Simulation summary

bulk diffusion of Y in fcc Rh by r2SCAN meta-GGA (remark: this method missed its lab check) -> migration energy of the Y–vacancy pair on Rh sites 1.80 eV